Calculated properties

When adsorbed SiH<sub>2</sub>I<sub>2</sub> on tetragonal MoSi<sub>2</sub>(112) (Si termination, 6.5 Br/nm² preadsorbed) (1.24 nm² cell) is calculated with rev-vdW-DF2 (remark: the surface itself rearranges; the layer has a lower arrangement that the search missed), the intra-adsorbate I–Si bond length is 2.46 Å and the longest Si-H bond length in the adsorbate is 1.49 Å.